DFT results

We ran LAK ΔSCF on r2SCAN geometries on an In atom (with a share of the trapped electrons; neighbours O at 2.14, 2.27, 2.28, 2.37 and 2.38 Å; nearest metal Zn at 2.76 Å; 1.83 Å from the defect) at an O vacancy (charge 0; the missing O was bonded to 2 In and 2 Zn; nearest metals Zn at 1.6 Å, Zn at 1.8 Å, In at 1.8 Å, In at 2.5 Å and Zn at 3.7 Å) in amorphous 3:1:1 indium-gallium-zinc oxide (remark: not checked against measurements; a learned potential made the glass) and found that its core-level In 3d binding-energy shift (relative to its element's mean in the defect-free film) is -0.12 eV. We ran LAK ΔSCF on r2SCAN geometries on an In atom (neighbours O at 2.13, 2.15, 2.16, 2.17, 2.19 and 2.31 Å; nearest metal Ga at 2.95 Å; 2.83 Å from the defect) at interstitial H (charge +1; as a hydroxyl; nearest metals Ga at 2.5 Å, In at 2.6 Å, Ga at 2.6 Å, Ga at 2.7 Å and In at 2.8 Å) in amorphous indium-gallium oxide (1:1 In:Ga) (remark: not checked against measurements; a learned potential made the glass; includes a lasting rearrangement of the glass; without the cell's charged background, about 0.2 eV higher per unit of positive charge) and found that its core-level In 3d binding-energy shift (relative to its element's mean in the defect-free film) is 0.32 eV. We ran LAK ΔSCF on r2SCAN geometries on an In atom (with a share of the trapped electrons; neighbours O at 2.12, 2.22, 2.30 and 2.40 Å; nearest metal Ga at 2.75 Å; 1.8 Å from the defect) at an O vacancy (charge 0; the missing O was bonded to 1 In, 1 Ga and 1 Zn; nearest metals In at 1.8 Å, Ga at 2.0 Å, Zn at 2.2 Å, In at 3.3 Å and In at 3.5 Å) in amorphous 2:3:1 indium-gallium-zinc oxide (remark: not checked against measurements; a learned potential made the glass; includes a lasting rearrangement of the glass) and found that its core-level In 3d binding-energy shift (relative to its element's mean in the defect-free film) is 0.12 eV. When an In atom (neighbours O at 1.98, 2.05 and 2.06 Å; nearest metal Ga at 3.29 Å; 2.38 Å from the defect) at an O vacancy (charge +2; the missing O was bonded to 2 In and 2 Zn; nearest metals In at 2.4 Å, In at 2.4 Å, Zn at 2.6 Å, Zn at 3.4 Å and Zn at 3.5 Å) in amorphous 2:1:3 indium-gallium-zinc oxide is calculated with LAK ΔSCF on r2SCAN geometries (remark: not checked against measurements; a learned potential made the glass; without the cell's charged background, about 0.2 eV higher per unit of positive charge), the core-level In 3d binding-energy shift (relative to its element's mean in the defect-free film) is 1.20 eV. We ran HSE06 ΔSCF on r2SCAN geometries on an In atom (neighbours O at 2.11, 2.19, 2.19, 2.19 and 2.25 Å; H at 1.89 Å; nearest metal Ga at 3.07 Å; 1.89 Å from the defect) at an O vacancy holding one H (charge -1; as H on metal; the missing O was bonded to 2 In and 1 Ga; nearest metals In at 1.9 Å, In at 2.1 Å, Ga at 2.4 Å, Ga at 3.3 Å and Ga at 3.4 Å) in amorphous 3:2:1 indium-gallium-zinc oxide (remark: not checked against measurements; a learned potential made the glass; it may ionize in a larger cell; metals trap two of the electrons, and in HSE06 such forms are almost never as stable as charge +1; without the cell's charged background, about 0.2 eV higher per unit of positive charge) and found that its core-level In 3d binding-energy shift (relative to its element's mean in the defect-free film) is -0.32 eV. When an In atom (neighbours O at 2.13, 2.15, 2.16 and 2.17 Å; H at 1.86 Å; nearest metal In at 3.30 Å; 1.86 Å from the defect) at an O vacancy holding one H (charge -1; as H on metal; the missing O was bonded to 4 In; nearest metals In at 2.0 Å, In at 2.4 Å, Zn at 2.6 Å, In at 2.8 Å and In at 2.8 Å) in amorphous 10:1:1 indium-gallium-zinc oxide is calculated with HSE06 ΔSCF on r2SCAN geometries (remark: not checked against measurements; a learned potential made the glass; it may ionize in a larger cell; metals trap two of the electrons, and in HSE06 such forms are almost never as stable as charge +1; includes a lasting rearrangement of the glass; without the cell's charged background, about 0.2 eV higher per unit of positive charge), the core-level In 3d binding-energy shift (relative to its element's mean in the defect-free film) is 0.43 eV. We ran LAK ΔSCF on r2SCAN geometries on an In atom (neighbours O at 2.11, 2.14, 2.18 and 2.27 Å; H at 1.76 Å; nearest metal Zn at 2.91 Å; 1.76 Å from the defect) at an O vacancy holding two H (charge 0; as two H on metals; the missing O was bonded to 2 In and 2 Zn; nearest metals In at 2.0 Å, Zn at 2.0 Å, Zn at 2.2 Å, In at 2.7 Å and Ga at 3.3 Å) in non-crystalline InGaZnO₄ formed by cooling at 3 kelvin per picosecond (remark: not checked against measurements; a learned potential made the glass) and found that its core-level In 3d binding-energy shift (relative to its element's mean in the defect-free film) is -0.08 eV. We ran r2SCAN ΔSCF on the In–Ti complex (In_Hf–Ti_Hf) in monoclinic hafnium oxide in P2₁/c, monoclinic (charge -1, atom: In with 7 O at 2.11 to 2.40 Å, part of the defect) (remark: such values missed their lab check, which had only other elements) and found that its core-level In 3d binding-energy shift (relative to In on Hf's site at charge -1) is 0.13 eV, its initial-state part of the In 3d shift (relative to In on Hf's site at charge -1) is 0.15 eV and its final-state (screening) part of the In 3d shift (relative to In on Hf's site at charge -1) is -0.02 eV. When an In atom (with a share of the trapped electrons; neighbours O at 2.04, 2.19 and 2.51 Å; nearest metal In at 2.88 Å; 2.97 Å from the defect) at an O vacancy holding one H (charge -1; as H on metal; the missing O was bonded to 3 In; nearest metals In at 1.8 Å, In at 2.0 Å, In at 3.0 Å, In at 3.5 Å and Zn at 3.5 Å) in amorphous In-Zn oxide (In:Zn = 2:1) is calculated with LAK ΔSCF on r2SCAN geometries (remark: not checked against measurements; a learned potential made the glass; it may ionize in a larger cell; metals trap two of the electrons, and in HSE06 such forms are almost never as stable as charge +1; includes a lasting rearrangement of the glass; without the cell's charged background, about 0.2 eV higher per unit of positive charge), the core-level In 3d binding-energy shift (relative to its element's mean in the defect-free film) is -0.51 eV. We ran PBEsol ΔSCF on HSE06 geometries on an In atom (bonded to 5 O at 2.00 to 2.36 Å; 2.2 Å from the defect's centre; 0.2 Å into the amorphous Al2O3 from the interface) at an O vacancy (charge +2; 1.1 Å into the amorphous In3GaZn2O8 from the interface) in a stack of amorphous In₃GaZn₂O₈ capped with amorphous Al₂O₃ (remark: atoms' shifts narrowly missed their lab check; one small model of the interface; includes a wider rearrangement of the stack; includes this model's interface dipole) and found that its core-level In 3d binding-energy shift (relative to the mean line inside the amorphous In3GaZn2O8 without the defect) is 0.92 eV, its initial-state part of the In 3d shift (relative to the mean line inside the amorphous In3GaZn2O8 without the defect) is 0.80 eV and its final-state (screening) part of the In 3d shift (relative to the mean line inside the amorphous In3GaZn2O8 without the defect) is 0.12 eV. We ran HSE06 ΔSCF on r2SCAN geometries on an In atom (neighbours O at 2.05, 2.13, 2.15, 2.17 and 2.38 Å; nearest metal Zn at 2.79 Å; 3.98 Å from the defect) at interstitial H (charge +1; as a hydroxyl; nearest metals Zn at 2.4 Å, Zn at 2.5 Å, Zn at 2.5 Å, In at 2.6 Å and In at 2.7 Å) in amorphous 5:1:3 indium-gallium-zinc oxide (remark: not checked against measurements; a learned potential made the glass; the structure isn't a minimum in HSE06; includes a lasting rearrangement of the glass; without the cell's charged background, about 0.2 eV higher per unit of positive charge) and found that its core-level In 3d binding-energy shift (relative to its element's mean in the defect-free film) is 0.25 eV. When an In atom (neighbours O at 2.09, 2.15, 2.16, 2.23 and 2.27 Å; nearest metal Ga at 3.12 Å; 3.55 Å from the defect) at an O vacancy (charge +2; the missing O was bonded to 2 In and 1 Ga; nearest metals Ga at 2.0 Å, In at 2.2 Å, In at 2.6 Å, In at 3.0 Å and Ga at 3.4 Å) in amorphous indium-gallium oxide (2:1 In:Ga) is calculated with HSE06 ΔSCF on r2SCAN geometries (remark: not checked against measurements; a learned potential made the glass; without the cell's charged background, about 0.2 eV higher per unit of positive charge), the core-level In 3d binding-energy shift (relative to its element's mean in the defect-free film) is 0.19 eV.